Computed values

trigonal Ba3Ru2BiO9 in P-3m1, #164; PBEsol; density of states within about 0.4 eV of the Fermi level: 0.565 states/eV per atom